With transition-state theory on HSE06-D3(BJ)//r2SCAN+rVV10 (no better than guessing on published processes), we obtain for the initial uptake of BCl3 with no inhibitor on clean p(2×2)-reconstructed Si(100) surface with asymmetric dimers compared with amorphous Al2O3 bearing 7.2 OH groups per nm² (precursor supplied at 10 Pa) (remark: r2SCAN+rVV10 missed its lab check on sticking probabilities; first steps on ideal surfaces, not a film's selectivity; one patch of a glass that a learned potential made; the slab has a lower form; this approach missed its lab check on selectivity; uptake on bare Si may be too high) a log10 of the ratio of the uptake rate on bare Si to that on Al2O3 at 400 °C of 0.0 and a log10 of the ratio of the uptake rate on bare Si to that on Al2O3 at 500 °C of -0.9.